clean C54-TiSi2(001), reaction [C6H6N]* + Hf(NMe2)4 → NMe2* + [C6H6N]Hf(NMe2)3 (Hf(NMe2)4 = tetrakis(dimethylamido)hafnium) at a full inhibitor layer of aniline (bound by aniline → C6H6N* + H*; 4.5 per nm²), 1.57 nm² cell | rev-vdW-DF2//r2SCAN+rVV10 (remark: not checked against measurements; a surface atom is drawn up, over an unknown barrier; an inhibitor lifts off the surface, over an unknown barrier; from a constrained structure, not a true saddle; the slab has a lower form) | E_TS − E(separated reactants): 4.17 eV | activation energy from the adsorbed state: 4.71 eV
gaseous RhH(Me-amd)(SiH3)(CO)2, Me-amd: N,N'-dimethylacetamidinate | ωB97X-D3(BJ) | dipole moment μ: 3.87 D
Al- and F-doped o-Hf0.5Zr0.5O2 (Pca2₁), Al on 3.12% of cation sites and F on 1.56% of anion sites, stress-free, one quasi-random Zr16Hf15AlO63F cell | r2SCAN+rVV10 (remark: not checked against measurements) | mean optical dielectric constant: 4.82
amorphous ternary oxide containing indium and gallium in a mole ratio of 1 to 5, Ga atom (bonded to 4 O and 1 H; to 5 O without the defect; 1.75 Å from the defect) at an O vacancy holding one H (charge +1; as H on metal; the missing O was bonded to 3 Ga; nearest metals Ga at 1.8 Å, Ga at 1.8 Å, Ga at 2.2 Å, Ga at 3.5 Å and Ga at 3.9 Å) | r2SCAN (remark: such values missed their lab check; a learned potential made the glass) | quadrupole interaction constant C_Q of the ⁷¹Ga nucleus: -23.3 MHz | EFG asymmetry parameter η: 0.16